Computed values

transition-state theory on rev-vdW-DF2//r2SCAN+rVV10 predicts that Hf(NO3)4 adsorbed on a full inhibitor layer of bis(dimethylamino)dimethylsilane (bound by SiMe2(NMe2)2 → SiC4H12N* + C2H6N*; 1.3 per nm²) on clean (110) surface of tungsten (1.48 nm² cell) (remark: not checked against measurements; the adsorbed precursor is ionized, so this holds only at about one per cell; with estimated vibrations) has an Arrhenius activation energy for molecular desorption (250 °C) of 0.76 eV, a log10(k_des/s⁻¹) for molecular desorption at 150 °C of 8.5, a log10(k_des/s⁻¹) for molecular desorption at 250 °C of 10.3 and a log10(k_des/s⁻¹) for molecular desorption at 350 °C of 11.5.
transition-state theory on optB88-vdW//r2SCAN+rVV10 predicts that trimethylaluminium adsorbed on a full inhibitor layer of acetic acid (bound by AcOH + OH* → C2H3O2* + H2O; 3.4 per nm²), less one molecule per cell, on amorphous SiO2 surface with an OH density of 4.1 nm⁻² (1.45 nm² cell) (remark: not checked against measurements; one patch of a glass that a learned potential made; the slab has a lower form; with estimated vibrations) has an Arrhenius activation energy for molecular desorption (250 °C) of 1.10 eV, a log10(k_des/s⁻¹) for molecular desorption at 150 °C of 5.4, a log10(k_des/s⁻¹) for molecular desorption at 250 °C of 7.9 and a log10(k_des/s⁻¹) for molecular desorption at 350 °C of 9.6.
transition-state theory on r2SCAN+rVV10 gives bis(acetylacetonato)dioxomolybdenum adsorbed on a-Si3N4 with 4.3 NH2/nm² and 4.3 NH/nm² (2.33 nm² cell) (remark: not checked against measurements; one patch of a glass that a learned potential made; the slab has a lower form) an Arrhenius activation energy for molecular desorption (250 °C) of 1.10 eV, a log10 of the prefactor of molecular desorption in s⁻¹ at 250 °C of 19.5, a log10(k_des/s⁻¹) for molecular desorption at 150 °C of 6.3, a log10(k_des/s⁻¹) for molecular desorption at 250 °C of 8.9, a log10(k_des/s⁻¹) for molecular desorption at 350 °C of 10.6 and a log10(k_des/s⁻¹) for molecular desorption at 450 °C of 11.8.
transition-state theory on optB88-vdW//r2SCAN+rVV10 predicts that tetrakis(dimethylamido)hafnium adsorbed on clean (0001) surface of ruthenium (1.01 nm² cell) (remark: not checked against measurements; crowded by its periodic images) has an Arrhenius activation energy for molecular desorption (250 °C) of 3.20 eV, a log10(k_des/s⁻¹) for molecular desorption at 150 °C of -14.5, a log10(k_des/s⁻¹) for molecular desorption at 250 °C of -7.2, a log10(k_des/s⁻¹) for molecular desorption at 350 °C of -2.3 and a log10(k_des/s⁻¹) for molecular desorption at 450 °C of 1.3.
transition-state theory on HSE06-D3(BJ)//r2SCAN+rVV10 predicts that MoCl5 adsorbed on a full inhibitor layer of (dimethylamino)trimethylsilane (bound by SiMe3(NMe2) + H* → SiC3H9* + C2H7N; 3.4 per nm²), less one molecule per cell, on amorphous TiO2 surface with an OH density of 4.1 nm⁻² (1.46 nm² cell) (remark: not checked against measurements; one patch of a glass that a learned potential made; with estimated vibrations) has an Arrhenius activation energy for molecular desorption (400 °C) of 0.97 eV, a log10(k_des/s⁻¹) for molecular desorption at 250 °C of 9.2, a log10(k_des/s⁻¹) for molecular desorption at 400 °C of 11.3 and a log10(k_des/s⁻¹) for molecular desorption at 550 °C of 12.6.
transition-state theory on optB88-vdW//r2SCAN+rVV10 predicts that HfCl4 adsorbed on a full inhibitor layer of 1,3-dimethylimidazol-2-ylidene (bound by IMe → C5H7N2* + ½ H2; 3.4 per nm²) on clean (111) surface of copper (1.48 nm² cell) (remark: not checked against measurements; the adsorbed precursor has a lower state, perhaps behind a barrier; with estimated vibrations) has an Arrhenius activation energy for molecular desorption (250 °C) of 0.73 eV, a log10(k_des/s⁻¹) for molecular desorption at 150 °C of 8.1, a log10(k_des/s⁻¹) for molecular desorption at 250 °C of 9.8 and a log10(k_des/s⁻¹) for molecular desorption at 350 °C of 10.9.
transition-state theory on r2SCAN+rVV10 gives HfCl4 adsorbed on a full inhibitor layer of aniline (bound by aniline → aniline*; 1.8 per nm²) on bare Pt(111) (1.67 nm² cell) (remark: not checked against measurements; it binds more strongly between the inhibitors; rates may be too high at low temperature; with estimated vibrations) an Arrhenius activation energy for molecular desorption (250 °C) of 1.20 eV, a log10 of the prefactor of molecular desorption in s⁻¹ at 250 °C of 16.2, a log10(k_des/s⁻¹) for molecular desorption at 150 °C of 1.9, a log10(k_des/s⁻¹) for molecular desorption at 250 °C of 4.6 and a log10(k_des/s⁻¹) for molecular desorption at 350 °C of 6.5.
transition-state theory on optB88-vdW//r2SCAN+rVV10 predicts that TaCl5 adsorbed on a full inhibitor layer of butanethiol (bound by BuSH → C4H9S* + ½ H2; 5.9 per nm²), less one molecule per cell, on clean (110) surface of molybdenum (1.54 nm² cell) (remark: not checked against measurements; its electronic state is in doubt; the adsorbed precursor is ionized, so this holds only at about one per cell; with estimated vibrations) has an Arrhenius activation energy for molecular desorption (400 °C) of 0.70 eV, a log10(k_des/s⁻¹) for molecular desorption at 250 °C of 9.9, a log10(k_des/s⁻¹) for molecular desorption at 400 °C of 11.5 and a log10(k_des/s⁻¹) for molecular desorption at 550 °C of 12.4.
transition-state theory on rev-vdW-DF2//r2SCAN+rVV10 gives MoCl5 adsorbed on a full inhibitor layer of 3-hexyne (bound by hexyne → C6H9* + ½ H2; 3.4 per nm²) on bare Co(0001) (1.47 nm² cell) (remark: not checked against measurements; each molecule is taken to wait as the bound ion; the adsorbed precursor is ionized, so this holds only at about one per cell; with estimated vibrations) an Arrhenius activation energy for molecular desorption (400 °C) of 1.22 eV, a log10(k_des/s⁻¹) for molecular desorption at 250 °C of 5.1, a log10(k_des/s⁻¹) for molecular desorption at 400 °C of 7.7 and a log10(k_des/s⁻¹) for molecular desorption at 550 °C of 9.4.
transition-state theory on optB88-vdW//r2SCAN+rVV10 gives HfCl4 adsorbed on a full inhibitor layer of ethanol (bound by EtOH → C2H5O* + ½ H2; 6.7 per nm²), less one molecule per cell, on clean TiN(100) surface (1.78 nm² cell) (remark: not checked against measurements; it binds more strongly between the inhibitors; with estimated vibrations) an Arrhenius activation energy for molecular desorption (250 °C) of 0.56 eV, a log10(k_des/s⁻¹) for molecular desorption at 150 °C of 9.7, a log10(k_des/s⁻¹) for molecular desorption at 250 °C of 11.0 and a log10(k_des/s⁻¹) for molecular desorption at 350 °C of 11.9.
transition-state theory on rev-vdW-DF2//r2SCAN+rVV10 predicts that trichloro(cyclopentadienyl)hafnium adsorbed on hydroxylated ZrO2(-111) in the monoclinic phase, with 4.5 bridging OH/nm² (1.33 nm² cell) (remark: not checked against measurements; includes a rearrangement of the surface) has an Arrhenius activation energy for molecular desorption (250 °C) of 2.36 eV, a log10(k_des/s⁻¹) for molecular desorption at 150 °C of -9.2, a log10(k_des/s⁻¹) for molecular desorption at 250 °C of -3.8, a log10(k_des/s⁻¹) for molecular desorption at 350 °C of -0.2 and a log10(k_des/s⁻¹) for molecular desorption at 450 °C of 2.4.
transition-state theory on rev-vdW-DF2//r2SCAN+rVV10 predicts that trimethylindium adsorbed on amorphous Al2O3 with 7.2 OH per nm² (1.11 nm² cell) (remark: not checked against measurements; includes a surface proton's move; one patch of a glass that a learned potential made; the slab has a lower form) has an Arrhenius activation energy for molecular desorption (250 °C) of 0.91 eV, a log10(k_des/s⁻¹) for molecular desorption at 150 °C of 7.2, a log10(k_des/s⁻¹) for molecular desorption at 250 °C of 9.3, a log10(k_des/s⁻¹) for molecular desorption at 350 °C of 10.7 and a log10(k_des/s⁻¹) for molecular desorption at 450 °C of 11.6.